Au4Mn in #87, (110) facet, 4.5-Å-thick slab by LDA (remark: doubtful: it includes the strain energy of another functional's geometry) -> E_surf 1.9 J/m²
GeTiO4 in P312 by PBEsol (remark: doubtful) -> hole conductivity effective mass (directional harmonic mean) 2.479 m0
InAl2P2As in P3m1, neutral Al vacancy (next to 1 As and 3 P), 24-atom cell by r²SCANh (remark: doubtful: the moment doesn't fit the electron count, so bands are partly filled on this k-mesh) -> computed widest DOS gap near the Fermi level E_F 1.158 eV, computed E_LUMO − E_HOMO 0.000 eV, net spin magnetisation per cell 1.5 Bohr magnetons, highest spin moment of any atom 0.242 Bohr magnetons
GeSi2Sn in #42 by GFN1-xTB (tight binding) -> isotropic aggregate V_S 2.365 km/s, Debye temperature from elastic constants 267.8 K
CuGa2InO4 in #187, neutral O monovacancy (next to 3 Ga and 1 In), simulation box of 32 atoms by PBEsol -> computed E_LUMO − E_HOMO 0.000 eV
AsGaIn2Sb2 in #44, (010) facet, 13.3-Å-thick slab by LDA -> work function 4.6 eV
Co2Si2Zr in #139, Fe substituting for Co, 25% Fe-doped by PBEsol -> a-axis length 3.735 Å, lattice parameter c 9.479 Å, mean distance between the dopant and its 4 nearest neighbours 2.212 Å, change in cell volume per atom 0.543 %
CrHfN3Ti in #44, (010) facet, 8.6-Å-thick slab by optB88-vdW -> net magnetic moment μ 0.4 Bohr magnetons per atom
Pb2SeSnTe2 in #164, (10-10) facet, 7.7-Å-thick slab by PBEsol -> electron affinity χ 4.2 eV
AlAsGa2P2 in #156, (11-20) facet, 3.9-Å-thick slab by PBEsol -> electron affinity χ 3.8 eV
HfS8SnZr2 in #12, neutral Zr monovacancy, simulation box of 24 atoms by PBE -> average outward relaxation of the first-neighbor shell around the defect -0.186 Å, greatest distance moved by any host atom 0.864 Å
GeMg2O6Si in #8 by MACE-MPA-0+D3(BJ) (machine-learned potential) -> V/N 10 Å³/atom